Simulation summary

Calculations on NiCuZn2 in P4/mmm with PBEsol yield a calculated energy band gap of 0.00 eV.